magnesium oxide, Mg-site vacancy neighboring a Ti-for-Mg substitution, charge +1, spin 1/2, about Cs symmetry, nucleus: Ti with 6 O at 1.87 to 2.11 Å, part of the defect, 4.57 Å from the atom with the most spin
functional: DD-PBE0 on HSE06 geometries
remark: transition-metal guests' couplings missed their lab check; HSE06, which gave the structure, may spread the hole too far
A_iso(⁴⁷Ti): -0.01 MHz
dipolar hyperfine constant T for ⁴⁷Ti (A∥ = a_iso + 2T): -0.04 MHz

anatase titanium dioxide [I4_1/amd], Ni-for-Ti substitution, charge -1, spin 1/2, about D2d symmetry, nucleus: Ti with 6 O at 1.93 to 2.03 Å, 2.99 Å from the atom with the most spin, mean of 4 alike
functional: PBEsol on HSE06 geometries
remark: hardly checked against measurements for such a metal
A_iso(⁴⁷Ti): 0.46 MHz
dipolar hyperfine constant T for ⁴⁷Ti (A∥ = a_iso + 2T): -0.20 MHz

antiferrodistortive strontium titanate, W-for-Ti substitution, charge +1, spin 1/2, about C1 symmetry, nucleus: Ti with 6 O at 1.89 to 2.00 Å, 3.92 Å from the atom with the most spin
functional: PBEsol on HSE06 geometries
remark: hardly checked against measurements for such a metal; much of the isotropic part may be the PAW potential's error; some of the distortion may be the host's own; the orbital term is left out, and may be large
A_iso(⁴⁷Ti): 3.81 MHz

HfSiO4 [I41/amd], La on Hf's site next to Ti on Hf's site, charge +1, spin 1, about C1 symmetry, nucleus: Ti with 7 O at 1.91 to 2.10 Å, part of the defect, 3.03 Å from the atom with the most spin
functional: hybrid DFT (HSE06)
remark: transition-metal guests' couplings missed their lab check
A_iso(⁴⁷Ti): 0.15 MHz
dipolar hyperfine constant T for ⁴⁷Ti (A∥ = a_iso + 2T): 0.02 MHz